Calculated properties

formula & symmetry & functional & remark & result \\
\hline
EuS₄Ta & C2/c, no. 15 & GGA-PBEsol & doubtful: the average over energy may be far from the value at the Fermi level itself, and can even change the other way & density of states within about 0.4 eV of the Fermi level 1.261 states/eV per atom \\
CuGaO₃Zn & P3m1, no. 156 & optB88-vdW & doubtful: it includes the strain energy of another functional's geometry & energy of formation -1.35 eV/atom \\